formula & system & functional & remark & result \\
\hline
cubic CaF$_2$ & migration of the Ag interstitial, path: the lowest for long-range travel, charge +1 & DFT (r2SCAN) & depends on the cell's size; an unconfirmed saddle; not checked against measurements & diffusion barrier at -1.5% volume change under isotropic (hydrostatic) strain 2.286 eV; diffusion barrier at +1.5% volume change under isotropic (hydrostatic) strain 2.101 eV; lowest migration barrier over all orientations under -2% biaxial strain in the (001) plane 2.290 eV; lowest migration barrier over all orientations under +2% biaxial strain in the (001) plane 1.963 eV; migration energy at -1% strain under uniaxial stress along [110], most favorable orientation 2.117 eV; migration energy at +1% strain under uniaxial stress along [110], most favorable orientation 2.087 eV \\
GaAs & migration of the Ge interstitial, path: the lowest for long-range travel, charge 0 & DFT (r2SCAN) & this method missed its lab check & diffusion barrier at -1.5% volume change under isotropic (hydrostatic) strain 0.754 eV; diffusion barrier at +1.5% volume change under isotropic (hydrostatic) strain 0.805 eV; lowest migration barrier over all orientations under +2% biaxial strain in the (001) plane 0.955 eV; migration energy at -1% strain under uniaxial stress along [110], most favorable orientation 0.852 eV; migration energy at +1% strain under uniaxial stress along [110], most favorable orientation 0.851 eV \\